When NiSb4Te7 [P-3m1] (at 6 GPa) is calculated with PBEsol+DMFT, the largest local d moment surviving at long times in the paramagnet is 0.413 Bohr magnetons, the largest instantaneous d-electron local moment is 0.997 Bohr magnetons and the m*/m_band is 1.490.
We ran N12 on Li2 Mo1 Na2 O4 [C2/m] (remark: doubtful: it includes the strain energy of another functional's geometry) and found that its formation energy from the elements is -1.7 eV per atom.
When Ta2SiC [P63/mmc] is calculated with vdW-DF3-opt1, the atomic volume is 14 Å3/atom.
We ran rVV10 on H1 S2 V1 [R3m] (uniaxial [1-100] strain of +2%) and found that its hole conductivity effective mass (directional harmonic mean) is 2.580 m_0, its E_strained − E_unstrained is 2.907 meV atom⁻¹ and its uniaxial tensile stress (negative in compression) is 3.375 GPa.